First-principles data

According to PET-OMat-S (machine-learned potential), monoclinic Al₃InGa₂Te₆ (Cm, no. 8) has a bulk modulus B of 19 GPa.
At the PBEsol level, rhombohedral LaScO₃ (R3c, no. 161) shows a bulk modulus B of 139 GPa.
According to PBEsol, tetragonal CoPtCuAl₅ (P4mm, no. 99) has a bulk modulus B of 128 GPa.
At the LDA level, rhombohedral CaGa₂SnO₆ (R3̄, no. 148) shows a bulk modulus B of 121 GPa.
According to PET-OMat-S (machine-learned potential), hexagonal Hf₃Mn₃GaSb₂ (P6̄2m, no. 189) has a bulk modulus B of 121 GPa.
According to SevenNet-l3i5 (machine-learned potential), trigonal BaPtTeO₆ (P312, no. 149) has a bulk modulus B of 89 GPa.
According to rVV10, Al3GaS4F4 (P3m1) has a bulk modulus B of 36 GPa.
At the PBEsol level, trigonal Rb₂LiIrH₆ (P3̄m1, no. 164) shows a bulk modulus B of 17 GPa.
At the SevenNet-l3i5 (machine-learned potential) level, YRhPdZn (F-43m) shows a bulk modulus B of 111 GPa.
According to PET-OMAD-S+D3(BJ) (machine-learned potential), orthorhombic Mg₂Cd₂SeTe₃ (Amm2, no. 38) has a bulk modulus B of 44 GPa.
At the Stillinger-Weber (force field) level, triclinic Zn₂Cd₄S₅Se (P1, no. 1) shows a bulk modulus B of 65 GPa.
According to PET-OMAD-S (machine-learned potential), Ti3Rh6Sn2Ge (Immm) has a bulk modulus B of 192 GPa.
At the optPBE-vdW level, Be3ZnTeS3 (R3m) shows a bulk modulus B of 73 GPa.
At the PET-OMat-S (machine-learned potential) level, CaMgAg5 (I-4m2) shows a bulk modulus B of 63 GPa.
At the PET-MAD-S 1.6 (machine-learned potential) level, orthorhombic YPd₆Zn₅ (Cmmm, no. 65) shows a bulk modulus B of 121 GPa.
According to PET-OMat-S (machine-learned potential), monoclinic Ta₃Si₅Ge (C2, no. 5) has a bulk modulus B of 175 GPa.